## ZnThSnBr8 (I-4, No. 82)
DFT-HSE06 results
calculated E_gap: 3.92 eV